Computed values

I substituting for S (I_S) (site 2 of 3) in AgCu2PS4 in #31 (1-in-16 replacement) was studied in PBEsol+D3(BJ), where its calculated electronic gap between occupied and empty levels equals 0.064 eV. Within DD-PBE0, a neutral missing F atom (v_F) in Mn2SnF6 in #162 (27-atom simulation cell) is found to have a calculated electronic gap between occupied and empty levels of 2.734 eV, a total magnetic moment per cell of 29 μB and a maximum local spin moment of 4.657 μB. Within HSE06, C substituting for O in Zn2SiO4 in I-42d (1 in 16) is found to have a calculated electronic gap between occupied and empty levels of 2.374 eV. Within rVV10, a neutral missing S atom (v_S) in Zr3SSe5 in #156 (36-atom simulation cell) (remark: doubtful: the moment doesn't fit the electron count, so bands are partly filled on this k-mesh) is found to have a calculated electronic gap between occupied and empty levels of 0.000 eV. Sn substituting for vanadium (Sn_V) in LaVO4 in #14 (1-in-4 replacement) was studied in PBEsol, where its calculated electronic gap between occupied and empty levels equals 0.356 eV. Within HSE06, Mn substituting for Mo (Mn_Mo) (4-fold site) in β′-MoO3 (1-in-8 replacement) is found to have a calculated electronic gap between occupied and empty levels of 1.864 eV, a total magnetic moment per cell of 1 μB and a maximum local spin moment of 1.477 μB. Sb substituting for Pb (Sb_Pb) (site 2 of 4) in Pb7HgTe8 in #47 (1-in-14 replacement) was studied in HSE06, where its calculated electronic gap between occupied and empty levels equals 0.000 eV. Si substituting for Cu (Si_Cu) in 2H delafossite YCuO2 (12.5% Si doping) was studied in HSEsol, where its calculated electronic gap between occupied and empty levels equals 0.770 eV, its total magnetic moment per cell equals 1 μB and its maximum local spin moment equals 0.098 μB. TiVO4 in #29 was studied in PBEsol, where its calculated electronic gap between occupied and empty levels equals 0.000 eV. Within BLYP, a neutral native Al interstitial (Al_i) in In2Al4P5Sb in #156 (36-atom simulation cell) is found to have a calculated electronic gap between occupied and empty levels of 0.000 eV. Within SOGGA11-X, a neutral missing Fe atom (v_Fe) in Ba3HfFe2O9 in #164 (30-atom simulation cell) (remark: doubtful) is found to have a calculated electronic gap between occupied and empty levels of 0.000 eV. Within PBEsol, a neutral W interstitial in CuInW2O8 in P2 (24-atom cell) (remark: doubtful: the moment doesn't fit the electron count, so bands are partly filled on this k-mesh) is found to have a calculated electronic gap between occupied and empty levels of 0.000 eV. Within PBEsol, Pt substituting for Ag (Pt_Ag) in Ca2AgO6I in #146 (1-in-4 replacement) is found to have a calculated electronic gap between occupied and empty levels of 0.190 eV. A neutral missing Cs atom (v_Cs) in CsLaTe2 in #166 (28-atom simulation cell) was studied in HSE06, where its calculated electronic gap between occupied and empty levels equals 0.000 eV. Within HSE06, Mg3Zn3S4Se2 in #8 is found to have a calculated electronic gap between occupied and empty levels of 3.353 eV. Within HSE06, Bi substituting for Sn (Bi_Sn) (next to 2 Ge and 2 Sn) in Sn2GeSi in #24 (1-in-16 replacement) is found to have a calculated electronic gap between occupied and empty levels of 0.000 eV. Zr substituting for Nb (Zr_Nb) in Cs5Nb2S4Cl9 in #71 (1-in-4 replacement) was studied in PBEsol, where its calculated electronic gap between occupied and empty levels equals 0.482 eV. Within DD-RSH-CAM, a neutral missing Cs atom (v_Cs) in Cs3PS3 in #160 (28-atom simulation cell) is found to have a calculated electronic gap between occupied and empty levels of 2.354 eV, a total magnetic moment per cell of 1 μB and a maximum local spin moment of 0.222 μB. Within rev-vdW-DF2, P substituting for S (P_S) (site 3 of 3) in W3MoS3Te5 in #1 (1-in-6 replacement) is found to have a calculated electronic gap between occupied and empty levels of 0.000 eV. A neutral Al-on-P antisite (site 3 of 4) in In7AlP4As4 in Pm (32-atom cell) was studied in r2SCAN, where its calculated electronic gap between occupied and empty levels equals 0.000 eV. Cl substituting for N (Cl_N) (site 1 of 2) in orthorhombic BeSiN2 (12.5% Cl doping) was studied in PBEsol, where its calculated electronic gap between occupied and empty levels equals 1.260 eV. Within r²SCAN+D4, Hg2SeTe in #122 is found to have a calculated electronic gap between occupied and empty levels of 0.000 eV. A neutral missing Te atom (v_Te) (site 3 of 5) in Sn2Ge4SeTe5 in #6 (24-atom simulation cell) was studied in TM, where its calculated electronic gap between occupied and empty levels equals 0.000 eV. A neutral missing Cs atom (v_Cs) in Cs2RhF4Cl2 in #139 (36-atom simulation cell) was studied in HISS, where its calculated electronic gap between occupied and empty levels equals 0.000 eV, its total magnetic moment per cell equals 5 μB and its maximum local spin moment equals 0.793 μB. Within HSE06, P substituting for Se (P_Se) in AgAl3As2Se2 in #115 (1-in-8 replacement) is found to have a calculated electronic gap between occupied and empty levels of 0.000 eV. Pb substituting for Bi in Bi2CuO4 in P4/ncc (1 in 8) was studied in r²SCANh (remark: not the ground state), where its calculated electronic gap between occupied and empty levels equals 0.000 eV, its total magnetic moment per cell equals 3 μB and its maximum local spin moment equals 0.670 μB. Fe substituting for Mn in MnBi2S4 in I41/amd (1 in 4) was studied in DD-RSH-CAM, where its calculated electronic gap between occupied and empty levels equals 1.362 eV, its total magnetic moment per cell equals 1 μB and its maximum local spin moment equals 4.460 μB. Within PBEsol, C substituting for O (C_O) (4-fold site) in high-pressure clinoenstatite (MgSiO3) in #15 (1-in-24 replacement) is found to have a calculated electronic gap between occupied and empty levels of 1.517 eV. Within HSE06, a neutral native O interstitial (O_i) in BaTl2Cr2O8 in #166 (26-atom simulation cell) is found to have a calculated electronic gap between occupied and empty levels of 1.837 eV, a total magnetic moment per cell of 2 μB and a maximum local spin moment of 1.628 μB. Within PBEsol+D3, Mg8O2AsS5 in #9 (middle pair) is found to have a calculated electronic gap between occupied and empty levels of 0.357 eV. Bi substituting for Te (Bi_Te) in chalcopyrite CuInTe2 (1-in-16 replacement) was studied in PBEsol+D3, where its calculated electronic gap between occupied and empty levels equals 0.000 eV. Within HSE06, a neutral Te vacancy (site 1 of 4) in WMo3S4Te4 in Cm (24-atom cell) (remark: doubtful: the run may have ended in a false, metastable or unconverged electronic or spin state) is found to have a calculated electronic gap between occupied and empty levels of 0.000 eV, a total magnetic moment per cell of 0.500 μB and a maximum local spin moment of 0.592 μB.